First-principles data

* SiCl3I adsorbed on Si-terminated hexagonal MoSi2(10-11): optB88-vdW//rev-vdW-DF2 (remark: the same calculation in rev-vdW-DF2 missed its lab check) binding energy to the surface (negative if bound) -0.66 eV, energy of formation from HCl(g), SiH4(g), HI(g) and H2(g) -3.75 eV
* CO on a Si(100)-(2×1) slab whose dimers each hold one OH and one H, with all OH on the same side of the row, molecular adsorption, coverage 0.85 nm⁻²: ωB97M-V//r2SCAN+rVV10 (remark: not checked against measurements; at best metastable, as a reacted form is lower in r2SCAN+rVV10) ΔE_ads (negative means binding) -0.20 eV
* adsorbed HfBr4 on hydroxylated anatase-TiO2(001), 4.7 terminal OH/nm², molecular adsorption, coverage 0.78 nm⁻²: r2SCAN+rVV10 (remark: not checked against measurements; distant slab atoms move, so it may depend on the cell's size; the real surface's reconstruction is left out) ΔE_ads (negative means binding) -1.78 eV
* SiHI3* on the Ni-terminated δ-Ni2Si(100) surface (axes b < a < c): RPBE//rev-vdW-DF2 (remark: the same calculation in rev-vdW-DF2 missed its lab check; some starts fell apart, so it may be short-lived) binding energy to the surface (negative if bound) -1.10 eV, formation energy relative to HI(g), SiH4(g) and H2(g) -2.90 eV
* AlCl3 on the (0001) surface of low quartz, α-SiO2, with 9.7 F per nm², molecular adsorption, coverage 0.70 nm⁻²: RPA@PBEsol//r2SCAN+rVV10 (remark: not checked against measurements; counts from the monomer, though the vapour can be largely dimers) ΔE_ads (negative means binding) -0.49 eV
* thiophene adsorbed on bare RuAl(110), coverage 1.00 per nm², intact: vdW-DF2 (remark: the same calculation in r2SCAN+rVV10 missed its lab check; at best metastable, as a reacted form is lower in r2SCAN+rVV10) ΔE_ads (negative means binding) -0.76 eV
* cyclo[CH2CH2CH2CHCH] adsorbed on Ir(111): optB88-vdW//rev-vdW-DF2 (remark: the same calculation in rev-vdW-DF2 missed its lab check) binding energy to the surface (negative if bound) -1.52 eV, formation energy with CH4(g) and H2(g) as reference states 3.28 eV
* CH2NH on Al/Ni-terminated NiAl(110): RPBE//rev-vdW-DF2 (remark: the same calculation in rev-vdW-DF2 missed its lab check) binding energy to the surface (negative if bound) -0.37 eV, formation energy relative to CH4(g), NH3(g) and H2(g) 2.09 eV
* AlH2(CH3) on Al/Sc-terminated Al3Sc(111): RPBE//rev-vdW-DF2 (remark: the same calculation in rev-vdW-DF2 missed its lab check; some starts fell apart, so it may be short-lived) binding energy to the surface (negative if bound) -1.42 eV, formation energy E_f with respect to solid aluminum and gaseous CH4 and H2 0.13 eV
* BuOH adsorbed on β-Si3N4(0001) with 6.0 NH2 and 6.0 NH per nm², molecular adsorption, coverage 0.67 nm⁻²: HSE06-D3//r2SCAN+rVV10 (remark: not checked against measurements) ΔE_ads (negative means binding) -0.69 eV
* adsorption system of TaF5 on hydroxylated Al2O3(0001) (α phase), 15.3 bridging OH nm^-2, molecular adsorption, coverage 0.73 nm⁻²: ωB97M-V//r2SCAN+rVV10 (remark: not checked against measurements; counts from the monomer, though the vapour can be largely dimers; a bond of the surface opens) ΔE_ads (negative means binding) -2.03 eV
* HCHO on Co/Si-terminated CoSi2(110): optB88-vdW//rev-vdW-DF2 (remark: the same calculation in rev-vdW-DF2 missed its lab check) binding energy to the surface (negative if bound) -2.02 eV, formation energy relative to CH4(g), H2O(g) and H2(g) 0.24 eV
* HF adsorbed on GaN(0001), with three Cl for every four top Ga atoms, coverage 0.95 per nm², intact: rev-vdW-DF2//r2SCAN+rVV10 (remark: not checked against measurements; distant slab atoms move, so it may depend on the cell's size; the slab has an unscreened polarization field) ΔE_ads (negative means binding) -0.28 eV
* Hf(OiPr)4 adsorbed on bare Cu(111), coverage 0.67 per nm², intact: rev-vdW-DF2 (remark: the same calculation in r2SCAN+rVV10 missed its lab check; counts from the monomer, though the vapour can be largely dimers) ΔE_ads (negative means binding) -1.46 eV
* TiCl4 adsorbed on hydroxylated monoclinic HfO2(-111), with 2.3 terminal OH, 2.3 bridging OH and 2.3 H2O per nm², coverage 0.76 per nm², intact: ωB97M-V//r2SCAN+rVV10 (remark: not checked against measurements; partly dissociated, with a bond stretched by over 18%; a bond of the surface opens) ΔE_ads (negative means binding) -2.39 eV
* benzotriazole adsorbed on hydroxylated monoclinic ZrO2(-111), with 4.5 bridging OH per nm², molecular adsorption, coverage 0.75 nm⁻²: rev-vdW-DF2//r2SCAN+rVV10 (remark: not checked against measurements; at best metastable, as a reacted form is lower in r2SCAN+rVV10; a bond of the surface opens) ΔE_ads (negative means binding) -1.34 eV
* molecularly adsorbed H(acac) on Mo(321), Hacac: acetylacetone (enol): RPBE//rev-vdW-DF2 (remark: the same calculation in rev-vdW-DF2 missed its lab check) binding energy to the surface (negative if bound) -1.40 eV, formation energy relative to CH4(g), H2O(g) and H2(g) 4.71 eV
* H2O adsorbed on the Ru(0001) surface: rev-vdW-DF2 (remark: this method missed its lab check) binding energy to the surface (negative if bound) -0.61 eV
* Si-terminated C49-TiSi2(021) slab (cell edges a < c < b) with adsorbed C2H6: optB88-vdW//rev-vdW-DF2 (remark: the same calculation in rev-vdW-DF2 missed its lab check) binding energy to the surface (negative if bound) -0.26 eV, formation energy with CH4(g) and H2(g) as reference states 0.46 eV
* atomic Cl adsorbed on TiN(111), with a full layer of O in the places of the next N, coverage 1.08 per nm²: vdW-DF2 (remark: not checked against measurements; an idealized termination; a bond of the surface opens) ΔE_ads (negative means binding) -3.91 eV, ΔE_ads relative to ½ Cl2(g) -2.78 eV
* AlMe2Cl/Ge(111):H with one H on every top Ge atom, molecular adsorption, coverage 0.80 nm⁻²: rev-vdW-DF2//r2SCAN+rVV10 (remark: not checked against measurements; counts from the monomer, though the vapour can be largely dimers) ΔE_ads (negative means binding) -0.49 eV
* atomic H adsorbed on bare cubic TaN(100), distorted, coverage 0.65 per nm²: RPA@PBEsol//r2SCAN+rVV10 (remark: not checked against measurements; distant slab atoms move, so it may depend on the cell's size; the thin slab distorts; the surface is metastable, as it has a lower form) ΔE_ads (negative means binding) -2.75 eV
* AlH3(N(CH3)3) adsorbed on Rh(111) precovered with 6.0 Cl per nm², 1.01 nm² cell: rev-vdW-DF2 (remark: this method missed its lab check on clean surfaces; an adsorbed state may be short-lived; it may split as it lands) binding energy to the surface (negative if bound) -3.50 eV, ΔΔE_ads vs. clean surface (positive = weaker binding) 0.52 eV
* CH4 on clean Si0.5Ge0.5(100), p(2×2) reconstruction with asymmetric (buckled) dimers, molecular adsorption, coverage 0.82 nm⁻²: RPBE-D3//r2SCAN+rVV10 (remark: the same calculation in r2SCAN+rVV10 missed its lab check; one random arrangement of the alloy) ΔE_ads (negative means binding) -0.17 eV
* AlClI2/Al3Ta(110) (Al-terminated): rev-vdW-DF2 (remark: this method missed its lab check) binding energy to the surface (negative if bound) -2.58 eV, E_form using solid Al and HCl, HI and H2 gases as references -5.38 eV
* N2O/freestanding 1L-MoS2 with V_S in the top S plane at a concentration of 1 per 16 sites of that plane, molecular adsorption, coverage 0.72 nm⁻²: rev-vdW-DF2//r2SCAN+rVV10 (remark: not checked against measurements; at best metastable, as a reacted form is lower in r2SCAN+rVV10) ΔE_ads (negative means binding) -1.84 eV
* BuNH2 adsorbed on bare monoclinic WO3(001), molecular adsorption, coverage 0.92 nm⁻²: RPBE-D3//r2SCAN+rVV10 ΔE_ads (negative means binding) -1.53 eV